Simulation summary

We ran r²SCAN on K2Zn2Si8O19 (C2, monoclinic) and found that its Si a-axis RMS displacement at 298 K is 0.077 angstrom, its rms displacement of Si along the b axis at 298 K is 0.083 angstrom, its r.m.s. amplitude of thermal vibration of Si along the c-axis at T = 298 K is 0.079 angstrom, its O a-axis RMS displacement at 298 K is 0.113 angstrom, its rms displacement of O along the b axis at 298 K is 0.116 angstrom and its r.m.s. amplitude of thermal vibration of O along the c-axis at T = 298 K is 0.117 angstrom.
When a dimolybdenum carbide (010)/iron diselenide (010) Schottky contact is calculated with r²SCAN+rVV10 with HSE06 band edges (remark: this method failed a lab check: a barrier's change between two metals on one substrate), the n-type SBH is 0.78 eV and the p-type SBH is 0.77 eV.
We ran r²SCAN+rVV10 on HgAuUTe3 (Cmcm, orthorhombic) and found that its unsigned quadrupole coupling constant (QCC) of Au is 183 MHz and its Au NQR frequency ν_NQR (highest line) is 98.8 MHz.
We ran r²SCAN on Li4FeN2 (lithium nitridoferrate(II)) (P-1, triclinic) and found that its density-of-states mass of conduction electrons is 4.0 mₑ, its conduction-band effective DOS at 300 K is 2e+20 cm^-3, its energy separation to the next conduction band of the same spin is 0.02 eV, its hole effective mass is 6.7 mₑ, its density of states effective mass of holes is 7.0 mₑ and its N_V (300 K) is 4.7e+20 cm^-3.
We ran r²SCAN on Y3IrC4 (C2/m, monoclinic) and found that its EFG tensor eigenvalue V_zz for Ir is -49.2 ×10²¹ V/m², its electric field gradient asymmetry η at the iridium nucleus is 0.23, its unsigned quadrupole coupling constant (QCC) of Ir is 970 MHz and its Ir NQR frequency ν_NQR (highest line) is 489 MHz.
When La3NbN4 (Pmn2_1, orthorhombic) is calculated with r²SCAN, the net magnetization is 0.0 μB per atom.
We ran r²SCAN with HSE06 band edges on S on N's site in Ba2VN3 (Cmce) (site 8f at 0 0.1 0.37, in the growth that favours it most) (remark: further charges may be stable) and found that its formation energy at the VBM for charge state +1 is -0.23 eV and its formation energy at the VBM for charge state 0 is 1.79 eV.
When the 193Ir Mössbauer spectrum of Fe3Ni2Ir (Cmmm) is calculated with r²SCAN, the Ir Mössbauer ΔE_Q is 1.00 mm/s, the EFG tensor eigenvalue V_zz for Ir is 6.40 ×10²¹ V/m² and the electric field gradient asymmetry η at the iridium nucleus is 0.24.
When BaLaCuO4 (I4mm) is calculated with r²SCAN, the √⟨u²⟩ per Cartesian component for Ba at 298 K is 0.071 angstrom, the √⟨u²⟩ per Cartesian component for La at 298 K is 0.072 angstrom, the √⟨u²⟩ per Cartesian component for Cu at 298 K is 0.067 angstrom and the √⟨u²⟩ per Cartesian component for O at 298 K is 0.092 angstrom.
When La2IrGa12 (P4/nbm, tetragonal) is calculated with r²SCAN, the unsigned quadrupole coupling constant (QCC) of Ir is 42.2 MHz and the Ir NQR frequency ν_NQR (highest line) is 21.1 MHz.
When Y3Mg3IrPdCu (P-6, hexagonal) is calculated with r²SCAN, the metric chroma C*_ab is 4.
When AlGaAs2(112) [zincblende (110)] covered by bismuth silicon oxide (110) is calculated with r²SCAN+rVV10 with HSE06 band edges (remark: this method missed its lab check), the conduction band lineup (Bi12SiO20 measured from AlGaAs2) is -0.58 eV.